1. hexagonal Ti2AlN (space group P63/mmc, hexagonal), MAX phase, (0001)[1-100] shear, other stresses relaxed: r2SCAN (remark: not checked against measurements) engineering shear strain γm corresponding to the stress maximum 12.2 %